compound, system, theory, remark, segregation energy from a substitutional site in bulk Al3Sc (negative if bound) [eV]
copper on the scandium sublattice at the (113)[1-10] symmetric tilt CSL boundary (Σ = 11) in the L1_2 phase of Al3Sc, "substituting on the most open Sc site, one solute atom per 1.11 nm²", DFT-r2SCAN, not checked against measurements; the solute relaxes over 1 Å off that site, -0.24